{"formula": "SnSiC2", "sg": "P63mc", "case": "neutral Cu interstitial, 32-atom cell, from the pure elements", "xc": "PBEsol", "formation energy [eV]": 3.98}
{"formula": "ordered Cd0.5Zn0.5Te", "sg": "No. 8", "xc": "HSE06@PBE", "calculated smallest direct gap [eV]": 1.620}